Simulation summary

TiO [P-62m] (+4.5% biaxial strain in the (0001) plane, other dimensions held) was studied in GFN1-xTB (tight binding) (remark: without LO-TO splitting), where its top optical phonon equals 399 cm-1.
ordered Ba2.5Ca1.5Cd [P1] was studied in MACE-MPA-0 (machine-learned potential), where its volume equals 46.5 Å³/atom.
Within PET-MAD-S 1.6 (machine-learned potential), Cu4HfMg [F-43m] is found to have a shear modulus (Hill average) of 61.91 GPa, a Young's modulus (Hill average) of 159.6 GPa, an elastic constant C11 of 183.7 GPa, an elastic constant C12 of 97.25 GPa, an elastic constant C44 of 78.77 GPa and a Poisson's ratio (Hill average) of 0.289.
Within WC, AgCu3MgSn [R3m] (remark: doubtful: it includes the strain energy of another functional's geometry) is found to have an energy of formation of -0.09 eV/atom.
FN2Rb2 [C2/m] was studied in DFT-HSE06, where its calculated band gap equals 0.00 eV.
Within DFT-r2SCAN, CsCuSe [Cmcm] (+2.4% uniaxial strain parallel to [100]) is found to have a lowest optical phonon at the zone centre (negative if imaginary) of 21.41 cm⁻¹, a mean electronic relative permittivity of 4.012 and a long-wavelength refractive index (mean over directions) of 2.003.
Within DFT-HSE06, LiTe2V [P6_3/mmc] (+2% (0001) biaxial strain) is found to have a calculated band gap of 0.41 eV.
Ag2GeLi [Fm-3m] was studied in DFT-PBEsol, where its phonon-limited resistivity at 300 K equals 11.5 μΩ cm.
Within DFT-r2SCAN, Al3NiSc3Si2 [P-62m] is found to have a phonon-limited resistivity at 300 K of 29.4 μΩ cm.
AlTa [P-6m2] was studied in SG4, where its density of states within about 0.2 eV of the Fermi level equals 0.482 states/eV per atom and its mean Fermi velocity equals 5.968 10⁵ m/s.
NiPt [Pm-3m] was studied in LAK, where its calculated band gap equals 0.00 eV. Measurements on Pt0.5Ni0.5 (alloy, disordered fcc, Fm-3m) find a band gap of 0 eV (a metal, no gap).
AuCa4Cu3Ga2 [Cm] (+1% (001) biaxial strain) was studied in DFT-HSE06, where its volume equals 22.2 Å³/atom.
Within LDA (VWN), ordered Mg0.4Cd0.6Te [R-3m] is found to have a density of states within about 0.2 eV of the Fermi level of 0.359 states/eV per atom.
Cu2GeS3 [Imm2] (-0.75% uniaxial strain parallel to [010]) was studied in MACE-MPA-0 (machine-learned potential), where its volume equals 18.6 Å³/atom.
Hf2InN [R3m] was studied in DFT (LDA) (remark: doubtful: it includes the strain energy of another functional's geometry), where its energy of formation equals -1.27 eV/atom.
Within r2SCAN+D4, GaN [R3m] is found to have a lowest optical phonon at the zone centre (negative if imaginary) of 90.30 cm⁻¹, a mean electronic relative permittivity of 5.432, a long-wavelength refractive index (mean over directions) of 2.331 and a birefringence (extraordinary less ordinary index) of 0.015. In experiments on GaN (hexagonal, P63mc), the refractive index is 2.33 (at 1240 nm, at 1 eV). In experiments on GaN (wurtzite, P63mc), the electronic permittivity is 5.35 (high-frequency).